Simulation summary

We ran GGA-PBEsol on a cadmium atom occupying a nickel lattice site in L12 Ni₃Fe (sublattice concentration 1/24) and found that its a is 3.516 Å, its mean dopant-site bond length (CN = 12) is 2.567 Å and its volumetric strain based on volume per atom is 2.465 %. We ran GGA-PBEsol on tetragonal WRu₂Al (space group P4/mmm, no. 123) and found that its elastic-constant Debye temperature TD is 450.4 K. When the monoclinic Zn₂WO₄(001) surface (space group C2/c, no. 15) (thickness t = 6.5 Å) is calculated with HSE06 (remark: doubtful: the cells may differ in a second way, such as a distortion that only some of them made, so their differences needn't come from the stated change), the calculated minimum vertical band gap is 2.754 eV. We ran BEEF-vdW on the monoclinic Nb₃WMo₂(010) surface (space group Cm, no. 8) (thickness t = 9.6 Å) and found that its WF is 4.11 eV. We ran r2SCAN+SOC on trigonal Y₃PtZn₂ (space group P3̄m1, no. 164) and found that its average volume per atom is 21.9 Å3/atom. When LuOH (space group R-3m) is calculated with HSE06, the hole effective mass (harmonic mean over directions) is 0.810 mₑ. When Sr2Pd4P3 (space group I-4m2) is calculated with r2SCAN+rVV10, the average volume per atom is 18.8 Å3/atom. We ran LDA on the rhombohedral CoPtNi₃(112̄0) surface (space group R3m, no. 160) (thickness t = 5.1 Å) and found that its WF is 4.66 eV. We ran rev-vdW-DF2 on orthorhombic Ti₃AuC (space group Cmcm, no. 63) and found that its DOS within ~0.4 eV of EF is 0.789 states/eV per atom. We ran BEEF-vdW on the tetragonal La₆Sn₃O₂(101) surface (space group I4/mmm, no. 139) (thickness t = 9.5 Å) and found that its WF is 2.55 eV. When a silver atom occupying a zinc lattice site in monoclinic Gd₂ZnO₄ (space group C2/m, no. 12) (sublattice concentration 1/4) is calculated with SevenNet-0 (machine-learned potential), the substitutional energy is 2.23 eV. We ran r²SCAN on a neutral Y-on-Sc antisite (site 2 of 2) in Y3Sc2In2N7 (space group R3m) (42-atom cell) and found that its average nearest-neighbor outward relaxation at the defect site is 0.073 Å and its maximum atomic displacement in the host lattice is 0.086 Å. When orthorhombic RbLiCl₂ (space group Cmcm, no. 63) is calculated with HSE06, the calculated band gap is 6.52 eV. We ran WC on the hexagonal ScAuGa(112̄0) surface (space group P6₃/mmc, no. 194) (thickness t = 8.8 Å) and found that its WF is 4.43 eV. When hexagonal Y₂Ni₂Te (space group P6̄m2, no. 187) is calculated with GGA-PBEsol, the average volume per atom is 21.5 Å3/atom. When tetragonal MoFe₂Pt₃ (space group P4/mmm, no. 123) is calculated with WC (remark: doubtful: it includes the strain energy of another functional's geometry), the E_form is -0.26 eV per atom. We ran GGA-PBEsol on the cubic NbW₂Mo(110) surface (space group F4̄3m, no. 216) (thickness t = 4.5 Å) (remark: doubtful) and found that its DOS within ~0.2 eV of EF is 0.935 states/eV per atom. We ran HSE06 on the (11-20) surface of LaAu2ZnGa2 (space group P-3m1) (4.4 Å film) (remark: doubtful: it includes the strain energy of another functional's geometry) and found that its E_surf is 0.95 J/m2. When tetragonal Ti₅ZnGa₂ (space group I4/mmm, no. 139) is calculated with LDA, the DOS within ~0.2 eV of EF is 0.962 states/eV per atom. When the trigonal BaLaNi₂As₂(112̄0) surface (space group P3̄m1, no. 164) (thickness t = 6.2 Å) is calculated with vdW-DF-C09, the WF is 3.01 eV. When La3RhAg2In3 (space group P31m) is calculated with r²SCAN, the a is 7.625 Å and the c is 4.490 Å. When an iron atom occupying a vanadium lattice site in V₂GaC MAX phase (sublattice concentration 1/16) is calculated with r²SCAN (remark: doubtful), the total spin magnetic moment of the cell is 2.259 Bohr magnetons. We ran r²SCAN on the (001) surface of YRuSn2 (space group Cmcm) (11.0 Å film) and found that its E_surf is 1.21 J/m2. When a ruthenium atom occupying a manganese lattice site in rock salt manganese mononitride (space group Fm3̄m, no. 225) (sublattice concentration 1/16) is calculated with r²SCAN (remark: not the ground state), the a is 4.213 Å, the mean dopant-site bond length (CN = 6) is 2.154 Å and the volumetric strain based on volume per atom is 1.183 %.